We ran LAK on HfTiNb2Si4 [Pm] and found that its density of states within about 0.2 eV of the Fermi level is 0.438 states/eV per atom.
When Li2TaNbO6 [R-3] is calculated with PBEsol, the hole mass (harmonic mean over directions) is 1.687 m_e, the shear modulus (Hill average) is 99.40 GPa, the Young's modulus (Hill average) is 243.9 GPa, the elastic constant C11 is 270.3 GPa and the elastic constant C12 is 51.67 GPa.
When K2OsBr6 [Fm-3m] is calculated with PBEsol, the net moment is 0.22 μB/atom.
We ran LAK on purple plague (AuAl2) [Fm-3m] (keeping the AuGa2 lattice) and found that its density of states within about 0.2 eV of the Fermi level is 0.304 states/eV per atom and its mean Fermi velocity is 11.25 10⁵ m/s.